First-principles data

ScV₂B₆ (#191), ordering with P6/mmm symmetry, 42% of pairs unlike by AM05 -> density of states within about 0.4 eV of the Fermi level 0.295 states/eV per atom, energy relative to the P6/mmm order with 50% unlike pairs -14.44 meV/atom
Mg₂NCl (#187) by rev-vdW-DF2 -> density of states within about 0.4 eV of the Fermi level 0.722 states/eV per atom
MnFe6Ge6 (P6/mmm), -2% uniaxial strain along [11-20] by DFT (PBEsol) -> density of states within about 0.4 eV of the Fermi level 0.862 states/eV per atom, spin polarisation near the Fermi level -49.18 %, largest spin moment on one atom 3.560 μB, energy relative to the unstrained cell 3.751 meV/atom, uniaxial stress, positive in tension -4.857 GPa
Hf4ZrSe8Te2 (P3m1), at 8 GPa by rVV10 -> density of states within about 0.4 eV of the Fermi level 0.219 states/eV per atom
Ti₃Au₃Zn₃Al₂Ga (#2), ordering with P-1 symmetry, 44% of pairs unlike by BEEF-vdW -> density of states within about 0.4 eV of the Fermi level 0.619 states/eV per atom
CrGaBr2F (P4/mmm), spins ferromagnetic by DFT-LDA -> density of states within about 0.4 eV of the Fermi level 0.187 states/eV per atom, spin polarisation near the Fermi level 90.28 %, largest spin moment on one atom 3.106 μB
In₅Sb₃S (#193) by DFT (PBEsol) -> density of states within about 0.4 eV of the Fermi level 0.466 states/eV per atom
Mo₃Co₄Ni₅ (#123), uniaxially strained by -1.5% along [110] by DFT (PBEsol) -> density of states within about 0.4 eV of the Fermi level 1.269 states/eV per atom, energy relative to the unstrained cell 2.468 meV/atom, uniaxial stress, positive in tension -4.898 GPa